We ran r2SCAN+rVV10 with HSE06 band edges on R-3m CuAlO2(01-12) on Fm-3m PbTe(100) and found that its valence offset (film less substrate) is -1.34 eV and its conduction offset (film less substrate) is 1.77 eV.
When hexagonal ZnS (10-10) [4H polytype] covered by BaZnOS (010) is calculated with r2SCAN+rVV10 with HSE06 band edges, the valence offset (film less substrate) is -0.423 eV and the conduction offset (film less substrate) is -0.486 eV.
We ran r2SCAN+rVV10 with HSE06 band edges on Pca21 PtGeSe(010) on Pm-3m SrTiO3(100) and found that its valence offset (film less substrate) is 1.25 eV and its conduction offset (film less substrate) is -1.18 eV.
We ran r2SCAN+rVV10 with HSE06 band edges on Fm-3m NaF(100) on I4/mmm Rb2CaH4(001) and found that its valence offset (film less substrate) is -3.31 eV and its conduction offset (film less substrate) is 1.10 eV.
When Fm-3m KCl(100) on Fm-3m AgCl(100) is calculated with r2SCAN+rVV10 with HSE06 band edges, the valence offset (film less substrate) is -1.90 eV and the conduction offset (film less substrate) is 2.34 eV.
We ran r2SCAN+rVV10 with HSE06 band edges on PbS (100) covered by AlP (110) and found that its valence offset (film less substrate) is -0.543 eV and its conduction offset (film less substrate) is 1.28 eV.
When SnNb2O6 (100) covered by cubic ZnS (110) is calculated with r2SCAN+rVV10 with HSE06 band edges, the valence offset (film less substrate) is 0.237 eV and the conduction offset (film less substrate) is 1.16 eV.
We ran r2SCAN+rVV10 with HSE06 band edges on RbBr (100) covered by SrTe (100), lattice match 2 and found that its valence offset (film less substrate) is 2.15 eV and its conduction offset (film less substrate) is -1.01 eV.
When P-31m PbSb2O6(10-11) on P-31m SrSb2O6(10-11) is calculated with r2SCAN+rVV10 with HSE06 band edges, the valence offset (film less substrate) is 1.60 eV and the conduction offset (film less substrate) is -0.0436 eV.
We ran r2SCAN+rVV10 with HSE06 band edges on MnTiO3 (01-12) covered by NaH (100) and found that its valence offset (film less substrate) is -1.04 eV and its conduction offset (film less substrate) is 0.503 eV.
When AlAs (110) covered by ZnGa2O4 (110) is calculated with r2SCAN+rVV10 with HSE06 band edges, the valence offset (film less substrate) is -3.00 eV and the conduction offset (film less substrate) is -0.558 eV.
We ran r2SCAN+rVV10 with HSE06 band edges on R-3m YOF(0001) on I-42d CdSiAs2(110) and found that its valence offset (film less substrate) is -2.94 eV and its conduction offset (film less substrate) is 2.26 eV.
When ZnAl2S4 (100) covered by HfO2 (010) (Pbca) is calculated with r2SCAN+rVV10 with HSE06 band edges, the valence offset (film less substrate) is -2.36 eV and the conduction offset (film less substrate) is 0.240 eV.
We ran r2SCAN+rVV10 with HSE06 band edges on GdTaO4 (001) covered by LiBr (110) (remark: 4f levels left out) and found that its valence offset (film less substrate) is 0.727 eV and its conduction offset (film less substrate) is 1.26 eV.
When Ag2ZnSnS4 (110) covered by monoclinic HfO2 (111) is calculated with r2SCAN+rVV10 with HSE06 band edges, the valence offset (film less substrate) is -2.06 eV and the conduction offset (film less substrate) is 2.28 eV.
When AlSb (111)A covered by hexagonal BN (0001), lattice match 3 is calculated with r2SCAN+rVV10 with HSE06 band edges, the valence offset (film less substrate) is -2.64 eV and the conduction offset (film less substrate) is 1.32 eV.